{"formula": "4H-SiC", "sg": "P6₃mc, hexagonal", "case": "substitutional Pd on the C site (Pd_C), 4H phase, defect on the C h site, charge state +2, without free-carrier scattering, orientationally averaged", "xc": "HSE06 (partly with r2SCAN force constants) + T-matrix and Boltzmann transport", "remark": "the same calculation in r2SCAN missed its lab check on dopants that give free carriers; the defect's scattering is probably a little low; from a small supercell, whose images affect the defect strongly", "lattice thermal conductivity at room temperature for a defect concentration of 1 × 10¹⁷ cm⁻³ [W/mK]": 469, "phononic thermal conductivity at room temperature with 1 × 10¹⁸ defects per cubic centimeter [W/mK]": 451, "phonon thermal conductivity at room temperature and a defect density of 1 × 10¹⁹ cm⁻³ [W/mK]": 370, "κL at room temperature with 1 × 10²⁰ defects/cm³ [W/mK]": 167}
{"formula": "H₂O on hydroxylated β-Ga₂O₃(010) with 5.8 nm⁻² terminal and 5.8 nm⁻² bridging OH", "case": "0.73 intact molecules per nm²", "xc": "HSE06-D3//r2SCAN+rVV10", "remark": "not checked against measurements", "adsorbate binding energy Eb (more negative = stronger binding) [eV]": -0.81}
{"formula": "a-InGaZnO₄ (low density, 4.75 g/cc)", "case": "O atom (bonded to 1 Ga and 2 Zn; 3.78 Å from the defect) at interstitial H (charge +1; as a hydroxyl; nearest metals Zn at 2.4 Å, Zn at 2.4 Å, Ga at 2.7 Å, In at 2.9 Å and Zn at 3.4 Å)", "xc": "LAK on r2SCAN geometries", "remark": "such values missed their lab check; a learned potential made the glass", "¹⁷O quadrupolar coupling constant C_Q [MHz]": 3.96}
{"formula": "Mo(110) with 3.6×10¹⁴ cm⁻² Cl adsorbed on the terrace", "case": "etch step *MoCl2 + *Cl → MoCl3(g) (the Mo is an adatom, and takes Cl from the terrace), 1.12 nm² surface cell", "xc": "RPBE//r2SCAN+rVV10", "remark": "not checked against measurements; other bonds change too", "reaction energy excluding product desorption [eV]": 1.25}
{"formula": "monoclinic HfO2", "sg": "P21/c", "case": "Sn on Hf's site, charge +1, spin 1/2, about C1 symmetry, nucleus: O with 3 Hf at 2.03 to 2.16 Å, 2.82 Å from the atom with the most spin", "xc": "hybrid DFT (HSE06)", "oxygen-17 hyperfine interaction tensor eigenvalue closest to zero [MHz]": 1.34, "¹⁷O A-tensor eigenvalue of intermediate magnitude [MHz]": 1.73, "¹⁷O principal hyperfine coupling constant (largest in magnitude) [MHz]": -24.5, "core contribution to the ¹⁷O Fermi contact term [MHz]": 7.31}
{"formula": "CF₃(ads) → CF₂(ads) + F(ads) on the Co(0001) surface", "xc": "optB88-vdW//rev-vdW-DF2", "remark": "the same calculation in rev-vdW-DF2 missed its lab check", "forward barrier Ea,fwd, referenced to the adsorbed reactant [eV]": 0.19}
{"formula": "MoSe₂ monolayer supported on a polar α-In₂Se₃-like In₂S₃ monolayer", "case": "cells: 2×2 on √3×√3, twist: 30°, polar layer: strained to match, dipole toward MoSe₂, fourfold side at the interface", "xc": "rev-vdW-DF2 with spin-orbit coupling", "remark": "not checked against measurements", "valence band offset (VBO) of MoSe₂ measured upward from the polar layer's valence band edge [eV]": 0.141, "valence band maximum of MoSe₂ relative to the vacuum level below the polar layer [eV]": -6.908, "conduction-band offset (CBO) of MoSe₂ with respect to the polar layer [eV]": 0.295, "energy of the MoSe₂ conduction band bottom minus the vacuum energy under the polar layer [eV]": -5.488}
{"formula": "scission of surface-bound CH₂OH into surface-bound CH₂ and OH on Ru(10-11)", "xc": "optB88-vdW//rev-vdW-DF2", "remark": "not checked against measurements", "reaction energy at infinite separation of the adsorbed species [eV]": -1.12}
{"formula": "amorphous In-Ga-Zn oxide (In:Ga:Zn = 1:3:2)", "case": "In atom (bonded to 5 O; 3.28 Å from the defect) at interstitial H (charge +1; as a hydroxyl; nearest metals Ga at 2.5 Å, Ga at 2.6 Å, In at 2.9 Å, In at 3.3 Å and Zn at 3.5 Å)", "xc": "LAK on r2SCAN geometries", "remark": "such values missed their lab check, which had only other elements; a learned potential made the glass; the sign means little, as η is near 1", "¹¹⁵In NQCC (C_Q) [MHz]": 209}
{"formula": "wurtzite BeO", "case": "vacancy on the Be sublattice (V_Be), lowest formation energy configuration for each q", "xc": "DD-r2SCAN", "remark": "not checked against measurements", "lowest principal value of the force dipole tensor at defect charge q = 0 (positive when it dilates the crystal) [eV]": 2.7, "median of the three elastic dipole tensor eigenvalues for the defect with charge 0 (positive when the crystal tends to expand) [eV]": 3.6, "maximum eigenvalue of the elastic dipole tensor Pij for q = 0 (positive = expansive) [eV]": 7.6}
{"formula": "Mo(CO)2 adsorbed on Si-terminated tetragonal MoSi2(112)", "xc": "rev-vdW-DF2", "nearest surface Si distance from adsorbate Mo [Å]": 2.49, "shortest molybdenum-molybdenum bond from adsorbate to surface [Å]": 3.28, "Mo–C bond length in the adsorbate [Å]": 2.02, "C–O bond length in the adsorbate [Å]": 1.16}
{"formula": "glassy Hf₂Si₂O₅N₂", "case": "reaction Hf-N + H2O → Hf-OH + H-N of one molecule with one Hf-N bond, one 2.01 Å bond chosen for a low-energy saddle point, first shell 3 O + 2 N around the attacked Hf and 4 Hf around the leaving N, whose remaining bonds make angles of 96°, 103° and 151° with that bond", "xc": "PBE0-D3(BJ) on r2SCAN+rVV10 geometries", "remark": "not checked against measurements; a learned potential made the glass; other bonds change too; the search is unsure in glasses with a metal", "E(pre-reaction complex) − E(empty glass) − E(free molecule) [eV]": -0.77}
{"formula": "mono-Cl-terminated Si(100)-(2×1) (one Cl bonded to each dimer atom)", "case": "etch step (*Ge)2(*GeCl)SiCl + Cl(g) → (*Ge)2SiCl2 + *GeCl• (Cl• breaking the Si-Ge dimer bond, from the Si side; Ge in place of three of the site's Si neighbours), 1.18 nm² surface cell", "xc": "r2SCAN+rVV10", "remark": "other bonds change too", "equilibrium length of the newly formed Si-Cl bond in the optimized product structure [Å]": 2.06}
{"formula": "rutile-type TiO₂–SnO₂ superlattice with (110) interfaces", "case": "space group P-1, 2 cation layers alternating with 2, stress-free, rutile prototype axes with b ≥ a", "xc": "PBEsol on r2SCAN+rVV10 geometries", "remark": "not checked against measurements", "mean Z*aa(O) [e]": -2.39, "average O Born charge Z* parallel to b [e]": -2.36, "mean Born effective charge Z*cc of O [e]": -2.87}
{"formula": "amorphous oxide of In and Zn in the atomic ratio 1:1", "case": "O atom (neighbours Zn at 1.91 Å (which has 4 O), Zn at 1.93 Å (3 O), In at 2.19 Å (5 O), In at 2.41 Å (6 O); 3.43 Å from the defect) at an O vacancy (charge +2; the missing O was bonded to 2 In and 1 Zn; nearest metals In at 2.0 Å, In at 2.1 Å, Zn at 2.8 Å, Zn at 3.3 Å and Zn at 3.5 Å)", "xc": "DFT (r2SCAN)", "remark": "such values missed their lab check; a learned potential made the glass", "¹⁷O quadrupolar coupling constant C_Q [MHz]": 2.77, "EFG tensor asymmetry": 0.31}
{"formula": "amorphous Al2O3 with 7.2 OH per nm²", "case": "bis(ethylcyclopentadienyl)ruthenium adsorbed on a full inhibitor layer of aniline (bound by aniline + OH* → C6H6N* + H2O; 4.5 per nm²), less one molecule per cell,, 1.11 nm² cell", "xc": "optB88-vdW//r2SCAN+rVV10", "remark": "not checked against measurements; crowded by its periodic images; one patch of a glass that a learned potential made; the slab has a lower form", "ΔE_ads for the molecularly adsorbed state (negative = stable) [eV]": -0.96}
{"formula": "gas-phase dissociation InH2Ph → InH2 + Ph", "xc": "r2SCAN-D4//ωB97X-D3(BJ)", "remark": "not checked against measurements", "0 K bond dissociation energy [eV]": 2.89}
{"formula": "the gas-phase dissociation HfCl4(thf) → HfCl4 + THF", "case": "thf: tetrahydrofuran", "xc": "ωB97M-V//ωB97X-D3(BJ)", "remark": "not checked against measurements", "0 K bond dissociation energy [eV]": 1.00}
{"formula": "aqueous hydrolysis of the Si-O bond of Si(NHSiH₃)(OSiH₃)(OH)-OSiH₃ (SiON cluster model) assisted by H₃PO₄", "case": "associative attack at 1 molar etchant, with 3 more water molecules included explicitly", "xc": "ωB97M-V/C-PCM//B3LYP-D4", "remark": "this method missed its lab check; the change with temperature is unreliable", "log10 k (Eyring, per bond, k in s⁻¹, 80 °C, 1 M etchant)": -3.3, "log10 k (Eyring, per bond, k in s⁻¹, 160 °C, 1 M etchant)": -2.5}
{"formula": "NiSi", "sg": "Pnma, orthorhombic", "case": "interstitial He atom (Heᵢ), He partial pressure 1 bar, compound phases not considered", "xc": "RPBE on rescaled r2SCAN geometries", "remark": "not checked against measurements", "log10 of the equilibrium concentration of dissolved He in atoms per host atom at 100 °C": -59.3, "log10 of the equilibrium concentration of dissolved He in atoms per host atom at 400 °C": -35.9, "log10 of the equilibrium concentration of dissolved He in atoms per host atom at 800 °C": -25.1}
{"formula": "CuAl", "sg": "C2/m, monoclinic", "case": "Cu self-interstitial (Cuᵢ), angle between the a and c axes of 125°", "xc": "PBEsol + transition-state theory with r2SCAN vibrations", "remark": "the same calculation in r2SCAN missed its lab check on diffusion in compounds; the path runs obliquely to this direction", "base-10 logarithm of the a-axis defect diffusivity in cm²/s at 300 °C": -15.7}
{"formula": "CaNi₄Sn₂", "sg": "I4/mcm, tetragonal", "case": "r²SCAN geometry", "xc": "LAK + Boltzmann transport with a constant relaxation time", "remark": "the same calculation in r2SCAN missed its lab check on Hall coefficients for a constant mean free path; so anisotropic that a polycrystal's value can lie far from the mean", "295 K ordinary Hall coeff. (low field, B along a, − for electrons, + for holes) [×10⁻¹⁰ m³/C]": -0.045, "ordinary weak-field Hall coefficient at 295 K with the field along the c axis (negative for electron-like carriers) [×10⁻¹⁰ m³/C]": -4.20, "orientationally averaged weak-field ordinary Hall coefficient at 295 K [×10⁻¹⁰ m³/C]": -1.43}
{"formula": "substitutional bismuth at the Hf site in the 180° polarization domain wall lying on (010) in Pca2_1 Hf₀.₅Zr₀.₅O₂", "case": "Pbca-like wall with tetragonal mode reversed and polar layers in registry, layered cation order along c, q = -1, defect at (0, 0, 0) in the nonpolar parent cell, one defect per 53 Å² of wall, wall motion with O passing through the cation plane", "xc": "HSE06 on r2SCAN+rVV10 geometries", "remark": "not checked against measurements", "domain-wall propagation barrier in the absence of the defect, at equal wall area [eV]": 0.849}
{"formula": "Ir", "sg": "Fm-3m", "case": "He migration by the interstitial mechanism", "xc": "DFT (r2SCAN)", "remark": "not checked against measurements", "classical energy barrier to three-dimensional migration (no ZPE) [eV]": 0.17, "Em (3D diffusion, with ZPE) [eV]": 0.15}